Simulation summary

AlH* -> Al* + H* on Al/Rh-terminated RhAl (110) by harmonic transition-state theory on RPBE//rev-vdW-DF2 → log₁₀ of the forward rate constant kf (s⁻¹) at 200 °C 8.3, log₁₀ of the forward rate constant kf (s⁻¹) at 300 °C 9.2, log₁₀ of the forward rate constant kf (s⁻¹) at 400 °C 9.8, log10(k_rev/s⁻¹) at 300 °C, per site at unit coverages 10.4
reaction Mo((CH3)3CN)(N(CH3)2)2* → Mo(N(CH3)2)2* + (CH3)3CN* on Si-terminated Mo3Si(110) by harmonic transition-state theory on r2SCAN+rVV10//rev-vdW-DF2 (remark: the same calculation in rev-vdW-DF2 missed its lab check on barriers) → log₁₀ of the forward rate constant kf (s⁻¹) at 200 °C 4.6, log₁₀ of the forward rate constant kf (s⁻¹) at 300 °C 6.1, log₁₀ of the forward rate constant kf (s⁻¹) at 400 °C 7.1, log10(k_rev/s⁻¹) at 300 °C, per site at unit coverages 0.0
reaction MoCp2Cl2* + O* → MoCpCl2* + cyclo[CH(O)CHCHCHCH]* on Mo(110) by harmonic transition-state theory on RPBE//rev-vdW-DF2 (remark: the barrier may be far too high, as the path may not begin at the reactant's lowest pose; only an estimate, as no saddle converged; further bonds break past the saddle) → log10 k_fwd (s⁻¹ per site, unit coverages) at 200 °C 4.1, log10 k_fwd (s⁻¹ per site, unit coverages) at 300 °C 5.6, log10 k_fwd (s⁻¹ per site, unit coverages) at 400 °C 6.7, log10(k_rev/s⁻¹) at 300 °C, per site at unit coverages -3.1
the reaction CCF3* → CCF2* + F* on Ir(111) by harmonic transition-state theory on r2SCAN+rVV10//rev-vdW-DF2 (remark: the same calculation in rev-vdW-DF2 missed its lab check on barriers) → log₁₀ of the forward rate constant kf (s⁻¹) at 200 °C 0.5, log₁₀ of the forward rate constant kf (s⁻¹) at 300 °C 2.7, log₁₀ of the forward rate constant kf (s⁻¹) at 400 °C 4.2, log10(k_rev/s⁻¹) at 300 °C, per site at unit coverages 6.0
the reaction Ru(tmm)(CO)* → Ru(CO)* + tmm* on Ru(10-11), tmm: trimethylenemethane by harmonic transition-state theory on r2SCAN+rVV10//rev-vdW-DF2 (remark: the same calculation in rev-vdW-DF2 missed its lab check on barriers; no saddle was found on the path) → log₁₀ of the forward rate constant kf (s⁻¹) at 200 °C 6.5, log₁₀ of the forward rate constant kf (s⁻¹) at 300 °C 7.8, log₁₀ of the forward rate constant kf (s⁻¹) at 400 °C 8.7, log10(k_rev/s⁻¹) at 300 °C, per site at unit coverages 6.4
reaction CN* → C* + N* on Si/Ti-terminated C54-TiSi2(131) (axes a < b < c) by harmonic transition-state theory on r2SCAN+rVV10//rev-vdW-DF2 (remark: the same calculation in rev-vdW-DF2 missed its lab check on barriers) → log₁₀ of the forward rate constant kf (s⁻¹) at 200 °C -1.6, log₁₀ of the forward rate constant kf (s⁻¹) at 300 °C 1.0, log₁₀ of the forward rate constant kf (s⁻¹) at 400 °C 2.8
the reaction BBB* → B2* + B* on Al-terminated γ-TiAl(110) by harmonic transition-state theory on r2SCAN+rVV10//rev-vdW-DF2 (remark: the same calculation in rev-vdW-DF2 missed its lab check on barriers; the saddle has no imaginary mode on a rigid slab; the surface itself rearranges; the slab's lower magnetic state isn't used) → log₁₀ of the forward rate constant kf (s⁻¹) at 200 °C -2.3, log₁₀ of the forward rate constant kf (s⁻¹) at 300 °C 0.4, log₁₀ of the forward rate constant kf (s⁻¹) at 400 °C 2.3, log10(k_rev/s⁻¹) at 300 °C, per site at unit coverages 8.0
SiHCl2* → SiHCl* + Cl* step on the Si-terminated RhSi(011) slab (MnP prototype, axes b < a < c) by harmonic transition-state theory on rev-vdW-DF2 (remark: this method missed its lab check on barriers) → log₁₀ of the forward rate constant kf (s⁻¹) at 200 °C 12.2, log₁₀ of the forward rate constant kf (s⁻¹) at 300 °C 12.3, log₁₀ of the forward rate constant kf (s⁻¹) at 400 °C 12.4, log10(k_rev/s⁻¹) at 300 °C, per site at unit coverages 9.7
elementary step MoOCl4* → MoOCl3* + Cl* on the Si termination of tetragonal MoSi2(112) at 19.4 nm⁻² Mo precoverage, in-plane cell area 1.24 nm² by harmonic transition-state theory on rev-vdW-DF2 (remark: this method missed its lab check on clean surfaces' barriers; the surface itself rearranges; the layer rearranges into a lower form than its reference; an adsorbed state may be short-lived; it may split as it lands; the saddle has no imaginary mode on a rigid slab; an earlier saddle may be higher; may be too fast, as any rise to the separated fragments isn't counted) → log₁₀ of the forward rate constant kf (s⁻¹) at 200 °C 12.0, log₁₀ of the forward rate constant kf (s⁻¹) at 300 °C 12.1, log₁₀ of the forward rate constant kf (s⁻¹) at 400 °C 12.2
Sc(N(CH3)2)* → Sc* + N(CH3)2* over the Al/Sc-terminated Al3Sc (111) surface by harmonic transition-state theory on optB88-vdW//rev-vdW-DF2 (remark: the same calculation in rev-vdW-DF2 missed its lab check on barriers) → log₁₀ of the forward rate constant kf (s⁻¹) at 200 °C -0.2, log₁₀ of the forward rate constant kf (s⁻¹) at 300 °C 2.1, log₁₀ of the forward rate constant kf (s⁻¹) at 400 °C 3.8, log10(k_rev/s⁻¹) at 300 °C, per site at unit coverages 10.1
reaction Rh(C2H4)2(Cp)* → Rh(cyclo[CCHCHCHCH])(C2H4)2* + H* on Rh(111) precovered with 3.8 NH per nm², in-plane cell area 1.57 nm² by harmonic transition-state theory on r2SCAN+rVV10//rev-vdW-DF2 (remark: the same calculation in rev-vdW-DF2 missed its lab check on clean surfaces' barriers; the slab's lower magnetic state isn't used; may be too fast, as any rise to the separated fragments isn't counted) → log₁₀ of the forward rate constant kf (s⁻¹) at 200 °C 7.6, log₁₀ of the forward rate constant kf (s⁻¹) at 300 °C 8.5, log₁₀ of the forward rate constant kf (s⁻¹) at 400 °C 9.2
IrF5 + AlH3F → IrHF5 + AlH2F reaction with all species adsorbed on Al/Ir-terminated IrAl(110) by harmonic transition-state theory on r2SCAN+rVV10//rev-vdW-DF2 (remark: the same calculation in rev-vdW-DF2 missed its lab check on barriers; only an estimate, as no saddle converged) → log10 k_fwd (s⁻¹ per site, unit coverages) at 200 °C 0.0, log10 k_fwd (s⁻¹ per site, unit coverages) at 300 °C 2.3, log10 k_fwd (s⁻¹ per site, unit coverages) at 400 °C 3.8
surface reaction CNH(ads) → CN(ads) + H(ads) on the Mo/N-terminated (001) plane of β-Mo2N by harmonic transition-state theory on rev-vdW-DF2 (remark: this method missed its lab check on barriers; the program warned about an electronic state) → log₁₀ of the forward rate constant kf (s⁻¹) at 200 °C 5.7, log₁₀ of the forward rate constant kf (s⁻¹) at 300 °C 7.0, log₁₀ of the forward rate constant kf (s⁻¹) at 400 °C 8.0
surface reaction CHC(C)O_ads → CCO_ads + CH_ads over Cu(111) by harmonic transition-state theory on optB88-vdW//rev-vdW-DF2 (remark: the same calculation in rev-vdW-DF2 missed its lab check on barriers; a lower path, on which other bonds change too, may exist) → log₁₀ of the forward rate constant kf (s⁻¹) at 200 °C 7.4, log₁₀ of the forward rate constant kf (s⁻¹) at 300 °C 8.5, log₁₀ of the forward rate constant kf (s⁻¹) at 400 °C 9.3, log10(k_rev/s⁻¹) at 300 °C, per site at unit coverages 0.6
step in which adsorbed CHC and adsorbed O react to give adsorbed C2 and adsorbed OH on Co(0001) by harmonic transition-state theory on optB88-vdW//rev-vdW-DF2 (remark: the same calculation in rev-vdW-DF2 missed its lab check on barriers) → log10 k_fwd (s⁻¹ per site, unit coverages) at 200 °C -2.3, log10 k_fwd (s⁻¹ per site, unit coverages) at 300 °C 0.4, log10 k_fwd (s⁻¹ per site, unit coverages) at 400 °C 2.3, log10(k_rev/s⁻¹) at 300 °C, per site at unit coverages 7.0
surface reaction SiHI_ads → SiI_ads + H_ads on NiSi(111), Ni/Si termination by harmonic transition-state theory on r2SCAN+rVV10//rev-vdW-DF2 (remark: the same calculation in rev-vdW-DF2 missed its lab check on barriers; the saddle has no imaginary mode on a rigid slab) → log₁₀ of the forward rate constant kf (s⁻¹) at 200 °C 7.0, log₁₀ of the forward rate constant kf (s⁻¹) at 300 °C 8.0, log₁₀ of the forward rate constant kf (s⁻¹) at 400 °C 8.6, log10(k_rev/s⁻¹) at 300 °C, per site at unit coverages -1.3